formula & space group & case & functional & remark & result \\
\hline
Tl$_{2}$MnSiSe$_{4}$ & I$\bar{4}$2m, no. 121 & (100) face, 11.9 Å thick layer & HISS & not the ground state & largest spin moment on one atom 4.615 μB \\
HfTi$_{2}$VSe$_{8}$ & - & I$_{\mathrm{Se}}$ defect (next to 1 Hf and 2 Ti) in a sheet, 1 of 16 replaced & PBEsol & - & density of states within about 0.4 eV of the Fermi level 0.437 states/eV per atom; spin polarisation near the Fermi level 42.34 %; net spin moment of the cell 3.313 μB; largest spin moment on one atom 1.265 μB \\
CoNi$_{5}$Ga$_{2}$ & I4/mmm, no. 139 & - & SevenNet-l3i5 (machine-learned potential) & - & bulk modulus 190 GPa \\
Zr2TiO6 & P42/mnm & (100) surface, 9.5 Å film & PBEsol & - & ionization energy 7.54 eV \\